## BaAl4S7 (Pmn2_1), As_S (site 3 of 4), on 1 of 14 sublattice sites
DD-RSH-CAM results
computed largest energy gap near the Fermi level: 2.405 eV
computed highest occupied to lowest unoccupied eigenvalue gap: 2.405 eV
net spin magnetization integrated over the cell: 1 μB
largest local magnetic moment (spin contribution): 0.375 μB

## α-cristobalite BeF2 (P41212), Cl substituting for F, 1 in 16
WC results
computed largest energy gap near the Fermi level: 6.760 eV
computed highest occupied to lowest unoccupied eigenvalue gap: 6.760 eV

## Rb2CaCdF6 (Fm-3m)
r2SCAN+rVV10 results
computed largest energy gap near the Fermi level: 5.761 eV
computed highest occupied to lowest unoccupied eigenvalue gap: 5.761 eV

## MgZrIrAl (F-43m)
SOGGA11-X results
computed largest energy gap near the Fermi level: 2.855 eV
computed highest occupied to lowest unoccupied eigenvalue gap: 2.855 eV

## LiAuP2 (C2/m), Cd_Au, on 1 of 12 sublattice sites
HSE06 hybrid DFT results
computed largest energy gap near the Fermi level: 0.631 eV
computed highest occupied to lowest unoccupied eigenvalue gap: 0.000 eV

## calcium metaniobate (C2/m)
DSH results
computed largest energy gap near the Fermi level: 6.679 eV
computed highest occupied to lowest unoccupied eigenvalue gap: 6.679 eV

## B-V2O5 (C2/c), Pb substituting for V, 1 in 8
HSE06 hybrid DFT results
computed largest energy gap near the Fermi level: 2.763 eV
computed highest occupied to lowest unoccupied eigenvalue gap: 0.000 eV
measured: undoped V2O5 (Pmmn): band gap 2.23 eV

## LN-type zinc metatitanate
HSE06 hybrid DFT results
computed largest energy gap near the Fermi level: 4.570 eV
computed highest occupied to lowest unoccupied eigenvalue gap: 4.570 eV
measured: ZnTiO3 (R-3): band gap 3.06 eV

## HfSn2Se6 (P-3m1), neutral V_Se (site 3 of 3), simulation box of 36 atoms
HISS results
computed largest energy gap near the Fermi level: 0.885 eV
computed highest occupied to lowest unoccupied eigenvalue gap: 0.885 eV

## Hf2GeSiO8 (C2), neutral V_Hf (site 2 of 2), simulation box of 24 atoms
r2SCAN meta-GGA results
computed largest energy gap near the Fermi level: 5.298 eV
computed highest occupied to lowest unoccupied eigenvalue gap: 0.000 eV

## ScMnO3 (P21/c)
r2SCAN0 results
remark: not the ground state
computed largest energy gap near the Fermi level: 3.632 eV
computed highest occupied to lowest unoccupied eigenvalue gap: 3.632 eV
largest local magnetic moment (spin contribution): 3.812 μB
measured: ScMnO3 (hexagonal, P63cm): ordered moment 4 μB (for Mn, 4.2 K, approximate)

## Bi4Fe8SO17 (Pm)
PBE0 results
remark: not the ground state
computed largest energy gap near the Fermi level: 2.946 eV
computed highest occupied to lowest unoccupied eigenvalue gap: 2.946 eV
largest local magnetic moment (spin contribution): 4.241 μB

## Sr2ScBiO6 (P21/c)
HISS results
computed largest energy gap near the Fermi level: 4.919 eV
computed highest occupied to lowest unoccupied eigenvalue gap: 4.919 eV

## In2GaP3 (Cm), neutral V_P (site 1 of 6), simulation box of 36 atoms
HSE06 hybrid DFT results
computed largest energy gap near the Fermi level: 0.737 eV
computed highest occupied to lowest unoccupied eigenvalue gap: 0.000 eV

## Ge5Si7 (Pmm2), P_Si (site 3 of 7), on 1 of 28 sublattice sites
r2SCAN meta-GGA results
computed largest energy gap near the Fermi level: 0.581 eV
computed highest occupied to lowest unoccupied eigenvalue gap: 0.000 eV

## AlN (Fm-3m), Li substituting for Al, 1 in 27
rVV10 results
computed largest energy gap near the Fermi level: 4.954 eV
computed highest occupied to lowest unoccupied eigenvalue gap: 0.000 eV
measured: undoped AlN (hexagonal): band gap 6.2 eV (300 K, direct)